Simulation summary

hexagonal CaPt6B2 (P6/mmm) was studied in r2SCAN, where its density of electronic states g(E) within roughly 0.2 eV on either side of the Fermi level equals 0.270 states/eV per atom.
Within r2SCAN, orthorhombic VNbSiGe (Pmm2) is found to have a density of electronic states g(E) within roughly 0.2 eV on either side of the Fermi level of 0.501 states/eV per atom, a mean Fermi speed of 4.639 10⁵ m/s, a ħω_p (directional average) of 4.720 eV and a (ρλ)_avg over directions of 12.00 10⁻¹⁶ Ω m².
Within TM, hexagonal ZrGe (P63/mmc) is found to have a density of electronic states g(E) within roughly 0.2 eV on either side of the Fermi level of 0.158 states/eV per atom and a mean Fermi speed of 5.434 10⁵ m/s.
orthorhombic Y2PdCdAl4 (Amm2) was studied in HSEsol, where its density of electronic states g(E) within roughly 0.2 eV on either side of the Fermi level equals 0.301 states/eV per atom.
Within PBEsol, rhombohedral Ni4Au (R-3m) (pressurized to 2 GPa) is found to have a density of electronic states g(E) within roughly 0.2 eV on either side of the Fermi level of 1.521 states/eV per atom, a spin polarization P close to the Fermi level of -75.83 % and a maximum atom-resolved spin moment of 0.682 μ_B.
rhombohedral W3N2 (R-3m) was studied in r2SCAN, where its density of electronic states g(E) within roughly 0.2 eV on either side of the Fermi level equals 0.464 states/eV per atom.
monoclinic PdPt7Ge2 (Cm) was studied in SCAN+rVV10 (remark: doubtful), where its density of electronic states g(E) within roughly 0.2 eV on either side of the Fermi level equals 0.487 states/eV per atom.
Within rev-vdW-DF2, tetragonal Ir2ZnGa (P4/mmm) (keeping the Ir2ZnAl lattice) is found to have a density of electronic states g(E) within roughly 0.2 eV on either side of the Fermi level of 0.216 states/eV per atom and a mean Fermi speed of 9.987 10⁵ m/s.
tetragonal CaCuAgSi2 (I-4m2) was studied in HSE06, where its density of electronic states g(E) within roughly 0.2 eV on either side of the Fermi level equals 0.241 states/eV per atom.
Within WC, NbW3CN3 (P3m1) is found to have a density of electronic states g(E) within roughly 0.2 eV on either side of the Fermi level of 0.388 states/eV per atom.
Within r2SCAN-L, trigonal TiAgAl3 (P3m1) is found to have a density of electronic states g(E) within roughly 0.2 eV on either side of the Fermi level of 0.626 states/eV per atom.
Within BLYP, cubic Lu2NiZn (Fm-3m) is found to have a density of electronic states g(E) within roughly 0.2 eV on either side of the Fermi level of 0.545 states/eV per atom and a mean Fermi speed of 5.090 10⁵ m/s.
Within r2SCAN+SOC, cubic Ca2AuSi (Fm-3m) is found to have a density of electronic states g(E) within roughly 0.2 eV on either side of the Fermi level of 0.464 states/eV per atom and a mean Fermi speed of 6.197 10⁵ m/s.
Within rSCAN, cubic AuSnBi (F-43m) (remark: doubtful) is found to have a density of electronic states g(E) within roughly 0.2 eV on either side of the Fermi level of 0.376 states/eV per atom.
Within rSCAN, tetragonal AuInGa2 (P4/mmm) is found to have a density of electronic states g(E) within roughly 0.2 eV on either side of the Fermi level of 0.381 states/eV per atom.
Rh2CuSn (P4/mmm) was studied in PBEsol, where its density of electronic states g(E) within roughly 0.2 eV on either side of the Fermi level equals 0.636 states/eV per atom, its mean Fermi speed equals 2.712 10⁵ m/s, its Voigt–Reuss–Hill shear modulus equals 65.45 GPa, its E_VRH equals 177.2 GPa, its C11 equals 320.0 GPa and its C12 equals 97.78 GPa.
Within PBEsol, orthorhombic TaTiVSi6 (Fmm2) is found to have a density of electronic states g(E) within roughly 0.2 eV on either side of the Fermi level of 0.444 states/eV per atom, a Voigt–Reuss–Hill shear modulus of 114.9 GPa, an E_VRH of 282.2 GPa, a Hill-averaged Poisson ratio of 0.228, a longitudinal sound velocity v_l (polycrystalline) of 7.340 km/s and a shear sound speed (polycrystalline) of 4.357 km/s.
tetragonal LaCuAu2 (I4/mmm) was studied in r2SCAN+SOC, where its density of electronic states g(E) within roughly 0.2 eV on either side of the Fermi level equals 0.403 states/eV per atom and its mean Fermi speed equals 6.145 10⁵ m/s.
Within WC, tetragonal LaYCuZn (P4mm) (keeping the LaYAuZn lattice) is found to have a density of electronic states g(E) within roughly 0.2 eV on either side of the Fermi level of 0.999 states/eV per atom and a mean Fermi speed of 2.932 10⁵ m/s.
rhombohedral Ba2GaAl (R3m) ((0001)-plane biaxial strain: +4.5%) was studied in LDA (VWN), where its density of electronic states g(E) within roughly 0.2 eV on either side of the Fermi level equals 0.820 states/eV per atom.
Within HSE06, tetragonal IrNiIn4 (P4/mmm) (keeping the IrNiSn4 lattice) is found to have a density of electronic states g(E) within roughly 0.2 eV on either side of the Fermi level of 0.394 states/eV per atom.
BaPdAlGa (R3m) was studied in r2SCAN+SOC, where its density of electronic states g(E) within roughly 0.2 eV on either side of the Fermi level equals 0.718 states/eV per atom and its mean Fermi speed equals 3.916 10⁵ m/s.
Within r2SCAN, orthorhombic NbWSiP (Imm2) is found to have a density of electronic states g(E) within roughly 0.2 eV on either side of the Fermi level of 0.167 states/eV per atom, a mean Fermi speed of 3.777 10⁵ m/s, a ħω_p (directional average) of 2.088 eV and a (ρλ)_avg over directions of 60.93 10⁻¹⁶ Ω m².
Within r2SCAN, orthorhombic Mg4YSc3Ir2 (Amm2) is found to have a density of electronic states g(E) within roughly 0.2 eV on either side of the Fermi level of 0.455 states/eV per atom.